Computed values

Crystal; Case; Functional; Result
gaseous CoCp(NMe3); name: (cyclopentadienyl)(trimethylamine)cobalt; ωB97X-D3(BJ); "shortest center-to-ligand Co-C distance 2.121 Å; longest center-to-ligand Co–C distance 2.183 Å; d(Co–N) 2.050 Å; Cp(centroid)–Co–N angle 151 deg"
gaseous CoCp(CO)(CNMe)⁺; doublet, cation of: carbonyl(cyclopentadienyl)(methyl isocyanide)cobalt; ωB97X-D3(BJ); "shortest center-to-ligand Co-C distance 1.843 Å; longest center-to-ligand Co–C distance 2.141 Å; C-Co-C bond angle 99 deg; smallest angle at Co between C and a Cp ring centroid 127 deg; widest C-Co-Cp bond angle 128 deg"